{"compound": "trigonal Ta4Mn6NiAu", "space_group": "P-3m1", "method": "HSEsol", "density of states within about 0.4 eV of the Fermi level [states/eV per atom]": 0.542, "energy of mixing from Ta2Mn3Au and Ta2Mn3Ni in the P63/mmc structure [meV/atom]": 6.666}
{"compound": "monoclinic Y2Ni8InSnAl4", "space_group": "C2/m", "method": "PET-OMat-S (machine-learned potential)", "bulk modulus [GPa]": 90}